DFT results

crystal; system; functional; remark; result
gas-phase reaction Zr(MeCp)(OtBu)3 → Zr(MeCp)(OtBu)2 + OtBu; -; PBE0-D3(BJ); not checked against measurements; "bond dissociation enthalpy at 298 K 436.3 kJ mol⁻¹; ΔS(298 K, 1 bar) for the reaction 196 J/(mol K)"
amorphous oxide with a metal composition of In:Ga:Zn = 2:1:1; "O atom (of a hydroxyl; neighbours Ga at 2.12 Å (which has 6 O), In at 2.18 Å (6 O), In at 2.33 Å (6 O); H at 0.978 Å; 0.98 Å from the defect) at interstitial H (charge +1; as a hydroxyl; nearest metals In at 2.6 Å, In at 2.8 Å, Ga at 2.8 Å, In at 2.9 Å and Ga at 3.1 Å)"; r²SCAN with half a core hole; "such values missed their lab check; a learned potential made the glass"; "shift in the O K-edge absorption threshold with respect to the same atom without the defect 2.30 eV; centre-of-gravity shift of the O K-edge absorption spectrum with respect to the same atom in the defect-free cell 1.26 eV"